First-principles data

Calculations on the reaction Ru(C2H5)Cp(CO)2* → Ru(C2H4)Cp(CO)2* + H* on Ru(10-15) precovered with 8.9 O per nm² (1.69 nm² cell) with harmonic transition-state theory on optB88-vdW//rev-vdW-DF2 (remark: the same calculation in rev-vdW-DF2 missed its lab check on clean surfaces' barriers; the layer has a lower arrangement that the search missed; the layer rearranges into a higher form than its reference, and a lower one may exist; the search may have missed a lower arrangement of the layer; may be too fast, as any rise to the separated fragments isn't counted; further bonds break past the saddle) yield a log10(reaction probability per collision from the gas) at 300 °C, site blocking by the layer ignored of -1.5.
Calculations on the reaction N2O* → N2* + O* on Mo(110) precovered with 8.9 Cl per nm² (1.12 nm² cell) with harmonic transition-state theory on r2SCAN+rVV10//rev-vdW-DF2 (remark: the same calculation in rev-vdW-DF2 missed its lab check on clean surfaces' barriers; the barrier may be far too high, as the path may not begin at the reactant's lowest pose; the layer rearranges into a higher form than its reference, and a lower one may exist) yield a log10(reaction probability per collision from the gas) at 300 °C, site blocking by the layer ignored of 0.0.
Calculations on the reaction Rh(MeCp)(chd)* → Rh(cyclo[CH2CHCHCHCHCH])(MeCp)* + H* on Rh(100) (chd: 1,3-cyclohexadiene) with harmonic transition-state theory on r2SCAN+rVV10//rev-vdW-DF2 (remark: the same calculation in rev-vdW-DF2 missed its lab check on barriers; a lower path, on which other bonds change too, may exist) yield a log10 of the reactive uptake coefficient per gas-surface collision at T = 300 °C of 0.0.
With harmonic transition-state theory on optB88-vdW//rev-vdW-DF2, we obtain for the reaction Ir(cod)(Cp)* → Ir(cyclo[CCHCHCHCH])(cod)* + H* on Ir(211) precovered with 1.6 (Cp) per nm² (1.82 nm² cell, cod: 1,5-cyclooctadiene) (remark: the same calculation in rev-vdW-DF2 missed its lab check on clean surfaces' barriers; the barrier may be far too high, as the path may not begin at the reactant's lowest pose; any barrier to entering the layer is left out; may be too fast, as any rise to the separated fragments isn't counted) a log10(reaction probability per collision from the gas) at 300 °C, site blocking by the layer ignored of 0.0.